According to rev-vdW-DF2, Al(CH₃) on Mo(111) has a shortest Al-Mo distance (adsorbate Al, surface Mo) of 2.62 Å, a shortest C-Mo distance (adsorbate C, surface Mo) of 2.28 Å, an internal Al-C bond length of the adsorbate of 2.21 Å and an internal C-H bond length of the adsorbate of 1.11 Å.